Calculated properties

| Compound | Space group | Method | Result |
|---|---|---|---|
| 5 µm of 2H-GaN, doped to 1e17 cm⁻³ | - | PBEsol | mixing energy relative to the binary end members 0.0 meV atom⁻¹ |
| Cu$_2$Zn | Immm | r²SCAN | formation energy per atom -0.08 eV per atom |